formula & symmetry & method & cell volume per atom [Å³/atom] \\
\hline
Li8Th3ZrTe12 & C2 & r2SCAN meta-GGA & 29.1 \\